At the HISS level, carbon interstitial near the interface of nitrided SiO2 on polar 4H-SiC surfaces (5.6 Å into the amorphous SiO2 from interface 2, the C face, (000-1), of 4H-SiC against nitrided SiO2, bonded to 2 O + 1 Si at charge +2, bonded to 1 O + 2 Si at charge -2, Fermi level at the VBM of 4H-SiC, against graphite) (remark: one site in one model; includes a wider rearrangement of the stack; its rebonding leaves an atom further out short of a bond; involves a charge that breaks a bond of the interface's own; not converged with the cell's size; not checked against measurements) shows a formation energy (charge -2) of 10.75 eV.
At the HSE06 ΔSCF on r2SCAN+rVV10 geometries level, an S atom (in F3S; bonded to 3 F, and to C of the surface) of reacted SF4 (split into CH3F3S (with CH3 from the slab, with no bond to the surface) and F (on Si)) on trimethylsilylated α-cristobalite SiO2(101) (2.4 OSiMe3/nm², 2.4 OH/nm²) (adsorbed at a surface density of 0.61 × 10¹⁴ per cm²) (remark: not checked against measurements; one of several forms of this termination; other products may be lower) shows a core-level S 2p3/2 binding-energy shift (relative to S bonded to 4 F in gaseous SF4) of -4.14 eV.